PBEsol predicts that rutile TiO2 with 1 Ti replaced by Al and 1 by V in a supercell of 16 formula units (most stable configuration found, cell and ions fully relaxed, Cm symmetry) (remark: not checked against measurements) has an ω_min of the optical phonons at Γ (48-atom cell, nonanalytic term excluded) of 52 1/cm and a highest zone-centre optical phonon frequency in the 48-atom cell without LO-TO splitting of 836 1/cm.
PBEsol gives a periodic (001) heterostructure of alternating B1-phase MgO and BeO layers (alternating 7 and 1 cation planes, zero stress, space group P21) (remark: not checked against measurements; functionals give different space groups) an ω_min of the optical phonons at Γ (32-atom cell, nonanalytic term excluded) of 100 1/cm and a highest zone-centre optical phonon frequency in the 32-atom cell without LO-TO splitting of 860 1/cm.